First-principles data

Sb<sub>3</sub>AsTe<sub>6</sub> in P2<sub>1</sub>/m / r²SCANh / magnetic moment 0.00 μ_B/atom
TlCaHfF<sub>7</sub> in Cmcm / r2SCAN meta-GGA / magnetic moment 0.00 μ_B/atom
Zn<sub>2</sub>AlO<sub>2</sub>N in Cmc2<sub>1</sub> / HSE06 hybrid DFT / magnetic moment 0.00 μ_B/atom
Pd<sub>16</sub>SnSi<sub>15</sub> in Cm / r2SCAN meta-GGA / magnetic moment 0.00 μ_B/atom
LiCu in Fd-3m / r2SCAN meta-GGA / magnetic moment 0.00 μ_B/atom
SrSnO<sub>2</sub> in Pmmn / rev-vdW-DF2 / magnetic moment 0.00 μ_B/atom
Li<sub>2</sub>Ti<sub>4</sub>O<sub>7</sub>(OH) in Pc / r2SCAN meta-GGA (remark: the magnetic order is undecided) / magnetic moment 0.00 μ_B/atom
Sc5O7 in C2/m / r2SCAN meta-GGA / magnetic moment 0.00 μ_B/atom